A surface Mo atom (bonded to O and 10 Mo, and to F of the adsorbate; 1.1 Å below the adsorbate-free surface's top heavy atom; one of 4 alike) beside reacted SF6 (split into F3S (on O) and 3 × F (on Mo)) on Mo(110), with half a layer of O in threefold hollows (2×1) (coverage 0.89 per nm²) was studied in r2SCAN on r2SCAN+rVV10 geometries (remark: other products may be lower), where its Bader charge of Mo (ground state) equals 0.66 e, its Bader charge of Mo (with the core hole, counting its charge) equals 0.21 e and its range of the initial-state Mo 3d5/2 shifts over the like atoms (highest less lowest) equals 0.27 eV.